Calculated properties

Crystal; Symmetry; Functional; Result
Ba2InSbO6; Fm-3m; GW (G0W0@r2SCAN); calculated band-gap energy 3.09 eV
TlIn₃Br₄; Pmm2; r2SCAN; "electron density-of-states effective mass 0.43 m_0; m*_e along the lightest axis 0.18 m_0; effective electron mass m_n* in the direction of largest mass 0.38 m_0; interband spacing to the next-higher band at the electron band edge 0.99 eV; hole density-of-states effective mass 0.51 m_0; smallest principal effective mass of holes 0.18 m_0"
Ca₂HgF₆; P3̄m1; r2SCAN+rVV10; mean atomic volume 13.5 Å³ per atom
Rb₂PbGeBr₆; Pc; PBE; ΔE_f -1.20 eV per atom